tetragonal CaScZn2 in P4/mmm by r2SCAN meta-GGA → interband part of Im ε(ω) at a photon energy of 3 eV 13, interband part of Im ε(ω) at a photon energy of 5 eV 4.1
tetragonal Y2NiPt4Al3 in P-4m2 by r2SCAN meta-GGA → interband part of Im ε(ω) at a photon energy of 0.5 eV 85, interband part of Im ε(ω) at a photon energy of 0.75 eV 55, interband part of Im ε(ω) at a photon energy of 1 eV 35, interband part of Im ε(ω) at a photon energy of 1.25 eV 29, interband part of Im ε(ω) at a photon energy of 1.5 eV 24, interband part of Im ε(ω) at a photon energy of 2 eV 16
orthorhombic La3Ir4Ge4 in Immm by r2SCAN meta-GGA → interband part of Im ε(ω) at a photon energy of 0.5 eV 51, interband part of Im ε(ω) at a photon energy of 0.75 eV 32, interband part of Im ε(ω) at a photon energy of 1 eV 33, interband part of Im ε(ω) at a photon energy of 1.25 eV 29, interband part of Im ε(ω) at a photon energy of 1.5 eV 19, interband part of Im ε(ω) at a photon energy of 2 eV 17
monoclinic Y2PdAu in P21/m by r2SCAN meta-GGA → interband part of Im ε(ω) at a photon energy of 0.5 eV 53, interband part of Im ε(ω) at a photon energy of 0.75 eV 56, interband part of Im ε(ω) at a photon energy of 1 eV 35, interband part of Im ε(ω) at a photon energy of 1.25 eV 27, interband part of Im ε(ω) at a photon energy of 1.5 eV 18, interband part of Im ε(ω) at a photon energy of 2 eV 10
trigonal Y2Au2GeSi in P3m1 by r2SCAN meta-GGA → interband part of Im ε(ω) at a photon energy of 0.5 eV 6.6, interband part of Im ε(ω) at a photon energy of 0.75 eV 8.7, interband part of Im ε(ω) at a photon energy of 1 eV 11, interband part of Im ε(ω) at a photon energy of 1.25 eV 28, interband part of Im ε(ω) at a photon energy of 1.5 eV 38, interband part of Im ε(ω) at a photon energy of 2 eV 27
triclinic Cu7ZnAl4 in P-1 by r2SCAN meta-GGA → interband part of Im ε(ω) at a photon energy of 3 eV 15, interband part of Im ε(ω) at a photon energy of 5 eV 6.9
orthorhombic Sr2Cu2Sn3 in Cmcm by r2SCAN meta-GGA → interband part of Im ε(ω) at a photon energy of 3 eV 13, interband part of Im ε(ω) at a photon energy of 5 eV 6.3
monoclinic La3Mg2Ag4 in C2/m by r2SCAN meta-GGA → interband part of Im ε(ω) at a photon energy of 0.5 eV 95, interband part of Im ε(ω) at a photon energy of 0.75 eV 66, interband part of Im ε(ω) at a photon energy of 1 eV 45, interband part of Im ε(ω) at a photon energy of 1.25 eV 34, interband part of Im ε(ω) at a photon energy of 1.5 eV 23, interband part of Im ε(ω) at a photon energy of 2 eV 11
monoclinic Ag5BrCl5 in C2/m by r2SCAN meta-GGA → interband part of Im ε(ω) at a photon energy of 0.5 eV 8.5, interband part of Im ε(ω) at a photon energy of 0.75 eV 6.6, interband part of Im ε(ω) at a photon energy of 1 eV 1.9, interband part of Im ε(ω) at a photon energy of 1.25 eV 1.2, interband part of Im ε(ω) at a photon energy of 1.5 eV 0.32, interband part of Im ε(ω) at a photon energy of 2 eV 0.08
tetragonal Sr4Mg3Al in P4/mmm by r2SCAN meta-GGA → interband part of Im ε(ω) at a photon energy of 3 eV 5.1, interband part of Im ε(ω) at a photon energy of 5 eV 2.0
monoclinic Mg2Pd2Au3 in C2/m by r2SCAN meta-GGA → interband part of Im ε(ω) at a photon energy of 3 eV 8.0, interband part of Im ε(ω) at a photon energy of 5 eV 4.8
trigonal Ba3Cu2Zn2As4 in P-3m1 by r²SCAN+rVV10 → interband part of Im ε(ω) at a photon energy of 0.5 eV 0.14, interband part of Im ε(ω) at a photon energy of 0.75 eV 0.16, interband part of Im ε(ω) at a photon energy of 1 eV 0.22, interband part of Im ε(ω) at a photon energy of 1.25 eV 2.2, interband part of Im ε(ω) at a photon energy of 1.5 eV 3.7, interband part of Im ε(ω) at a photon energy of 2 eV 13